First-principles data

trigonal Al2C2Cr3W (space group P3m1), (11-20) surface, film 7.2 angstroms in thickness by DFT (PBEsol) (remark: doubtful) => avg. NN distance rNN 2.094 Å, extent of the slab's atomic coordinates along the surface normal 5.999 Å, shortest interatomic contact 1.885 Å
tetragonal Cu3ScY2 (space group P4/mmm), (110) surface, film 9.5 angstroms in thickness by DFT (r2SCAN) => avg. NN distance rNN 2.718 Å, extent of the slab's atomic coordinates along the surface normal 7.485 Å, shortest interatomic contact 2.589 Å
tetragonal AgCu5Zn4 (space group P4/mmm), (101) surface, film 5.7 angstroms in thickness by DFT (r2SCAN) => avg. NN distance rNN 2.488 Å, extent of the slab's atomic coordinates along the surface normal 5.316 Å, shortest interatomic contact 2.408 Å
Mg3Pd4Al2 (space group P-3m1), (10-11) surface, 10.3 Å film by DFT (r2SCAN) => avg. NN distance rNN 2.588 Å, extent of the slab's atomic coordinates along the surface normal 9.672 Å, shortest interatomic contact 2.470 Å
MgNbPt2 (space group P4/mmm), (110) surface, 8.1 Å film by DFT (r2SCAN) => avg. NN distance rNN 2.760 Å, extent of the slab's atomic coordinates along the surface normal 6.852 Å, shortest interatomic contact 2.734 Å
monoclinic Cd3PbS4 (space group Cm), (010) surface, film 8.4 angstroms in thickness by hybrid DFT (HSE06) => avg. NN distance rNN 2.516 Å, extent of the slab's atomic coordinates along the surface normal 7.253 Å, shortest interatomic contact 2.444 Å
monoclinic Au2Sn2Sr (space group P2_1/m), (010) surface, film 4.6 angstroms in thickness by DFT (r2SCAN) => avg. NN distance rNN 2.802 Å, extent of the slab's atomic coordinates along the surface normal 2.976 Å, shortest interatomic contact 2.696 Å
Nb3TiC2Ge2 (space group P3m1), (11-20) surface, 6.3 Å film by DFT (r2SCAN) => avg. NN distance rNN 2.230 Å, extent of the slab's atomic coordinates along the surface normal 5.001 Å, shortest interatomic contact 2.052 Å
monoclinic ordered WS0.5Te1.5 (space group Pm), freestanding sheet, 1 monolayer by r2SCAN+D3(BJ) => avg. NN distance rNN 2.627 Å, vertical height h between the lowest and highest atoms 4.168 Å, lattice parameter a 3.402 Å, b lattice parameter 6.048 Å
hexagonal FeSn2Y6 (space group P-62m), (10-10) surface, film 20.9 angstroms in thickness by DFT (PBEsol) => avg. NN distance rNN 3.009 Å, extent of the slab's atomic coordinates along the surface normal 19.06 Å, shortest interatomic contact 2.832 Å
monoclinic Ga2Ni5Pt2 (space group C2/m), (110) surface, film 6.8 angstroms in thickness by DFT (r2SCAN) => avg. NN distance rNN 2.416 Å, extent of the slab's atomic coordinates along the surface normal 6.037 Å, shortest interatomic contact 2.380 Å
tetragonal Se4Zr5 (space group I4/m), (001) surface, film 5.4 angstroms in thickness by DFT (r2SCAN) => avg. NN distance rNN 2.692 Å, extent of the slab's atomic coordinates along the surface normal 3.775 Å, shortest interatomic contact 2.658 Å